Computed values

crystal & symmetry & case & theory & IP [eV] \\
\hline
arsenic(III) selenide & #14 & sheet, 2-layer & LDA & 5.32 \\
AlGaAs$_2$(0 1 0) surface & #8 & 6.0 Å thick film & MS2 & 5.39 \\
AlGaO$_3$(11$\bar{2}$0) surface & #148 & 9.8 Å thick film & PBE & 7.00 \\
MgSiO3 & C2/m & (100) surface, 12.6 Å film & LAK & 8.12 \\
Ge3Si & P3m1 & (11-20) surface, 7.9 Å film, hydrogen-capped & PBE & 4.70 \\
BiSbS$_3$ & #12 & sheet, 1 layer thick & PBE+D3(BJ) & 6.28 \\
Ga$_7$InSe$_5$S$_3$ & - & sheet & PBE & 5.94 \\
AlGaPSb(11$\bar{2}$0) surface & #156 & 4.1 Å thick film & PBE+D3(BJ) & 5.44 \\